First-principles data

r2SCAN+rVV10 with dielectric-dependent hybrid r2SCAN band edges predicts that I-42d CuInSe2(110) on I-42d CuAlTe2(110) (remark: this method missed its lab check) has a conduction offset (film less substrate) of -1.66 eV.
r2SCAN+rVV10 gives R-3c Zr3O(0001) on Fm-3m ErAs(100) a work of separation of 2.58 J/m², a shortest distance across of 2.80 Å and a contact potential of 0.31 eV.
a dielectric-dependent hybrid+SOC gives KTaO3/NaNbO3 on NaNbO3(001) (remark: this method failed a lab check: barrier for electrons) an electron barrier from the first layer into the second of -0.280 eV.
DFT-r2SCAN gives IrTi on top of amorphous Al2O3 (remark: a learned potential made the glass) a work function of the parted electrode of 3.563 eV and a unrelaxed work of separation of 2.646 J/m².
r2SCAN+rVV10 gives baddeleyite-type ZrO2(111) covered by Ru(0001) (remark: this method failed a lab check: a work of adhesion's change between two substrates) a work of separation of 1.50 J/m², a work of adhesion (at most twice the metal's surface energy) of 1.50 J/m² and a contact angle of 123 degrees.
r2SCAN with hybrid band edges predicts that Si with an amorphous Hf0.9Si0.1O2 overlayer (remark: a learned potential made the glass; this method failed its lab check) has an electron barrier of 1.473 eV and a hole barrier of 3.889 eV.
r2SCAN+rVV10 with HSE06 band edges gives the rock-salt KF(100)/tetragonal InGaAs2(001) [zincblende (100)] heterointerface a valence offset (film less substrate) of -4.31 eV and a conduction offset (film less substrate) of 3.53 eV.
r2SCAN+rVV10 predicts that ZrSi2(001) covered by TiN(001) has a work of separation of 1.75 J/m², a work of adhesion (at most twice the metal's surface energy) of 1.75 J/m², a contact angle of 91 degrees and a spacing of 1.88 Å.